DFT-r2SCAN run on Rh4HoB4 (P42/nmc, no. 137) finished: shear modulus = 102 GPa, Young's modulus = 270 GPa, Poisson ratio = 0.32, density = 9.91 g/cm³, hydrostatic bulk modulus = 246 GPa, universal anisotropy index = 0.43
DFT-r2SCAN run on V3Mo2B6 (Cmmm) finished: shear modulus = 223 GPa, Young's modulus = 538 GPa, Poisson ratio = 0.21, density = 6.76 g/cm³, hydrostatic bulk modulus = 305 GPa, universal anisotropy index = 0.05
DFT-r2SCAN run on ordered ScTe0.2Se0.8 (Immm, no. 71) finished: shear modulus = 41.3 GPa, Young's modulus = 106 GPa, Poisson ratio = 0.29, density = 5.19 g/cm³, hydrostatic bulk modulus = 82.5 GPa, universal anisotropy index = 2.1
DFT-r2SCAN run on SrGeOS2 (P212121, no. 19) finished: shear modulus = 20.2 GPa, Young's modulus = 49.7 GPa, Poisson ratio = 0.23, density = 3.44 g/cm³, hydrostatic bulk modulus = 29.3 GPa, universal anisotropy index = 0.45; vs measured: SrGeOS2 (orthorhombic): density = 3.536 g/cm³ (calculated from X-ray cell)